DFT results

| Crystal | Symmetry | Theory | Result |
|---|---|---|---|
| BaSeO2(SO4) | P2_1 | DFT (r2SCAN) | ρ_calc 3.66 g/cc; energy of cohesion 4.52 eV atom⁻¹ |
| InPaO4 | Pbcn | DD-r2SCANH with spin-orbit coupling | computed VBM–CBM gap 5.35 eV |
| ZrSnS3 (001) surface | Pnma | DFT (r2SCAN) | E_surf 0.09 J m⁻² |
| Y2Cu2O5 | Pnma | r2SCAN+U | stabilisation energy of non-collinear magnetic order with respect to the lowest-energy collinear order 0.0 meV per magnetic atom; stabilisation energy of non-collinear magnetic order at fixed crystal structure 0.0 meV per magnetic atom; noncoplanar stabilization energy relative to the most stable coplanar or collinear spin configuration 0.0 meV per magnetic atom; energy gain ΔE of the lowest spin order identified, collinear or noncollinear, vs. the candidate's own order 0.0 meV per magnetic atom; net magnetization per magnetic atom after relaxation of the spin directions 0.00 μB; net magnetization after relaxing the spin orientations 0.00 T |
| TaV3Al12 | P4_2/mnm | DFT (r2SCAN) | heat of formation -0.34 eV atom⁻¹ |
| PdHf2O6 | Pnma | hybrid DFT (HSE06) | volume 11.1 A^3/atom |
| Ac2O3 | P-3m1 | DFT (r2SCAN) | heat of formation -3.60 eV atom⁻¹ |
| CsFeSe2 (10-1) surface | C2/c | DFT (r2SCAN) | E_surf 0.29 J m⁻² |